First-principles data

[DFT-r2SCAN] Σ53 (6-41)[11-2] symmetric tilt grain boundary in bcc Ta (remark: may depend on the cell's size): shortest tantalum-tantalum distance = 2.59 angstrom